DFT results

La₅Te₆ (C2/m)
functional: r2SCAN+rVV10
G-modulus: 24.2 GPa
Young's modulus E: 61.6 GPa
Poisson ratio: 0.27
mass density: 6.09 g cm⁻³
incompressibility K: 45.0 GPa
elastic anisotropy (universal index): 2.6

Pd₆PtBi₂ (C2/m)
functional: r2SCAN meta-GGA
G-modulus: 25.9 GPa
Young's modulus E: 73.3 GPa
Poisson ratio: 0.42
mass density: 13.5 g cm⁻³
incompressibility K: 148 GPa
elastic anisotropy (universal index): 2.0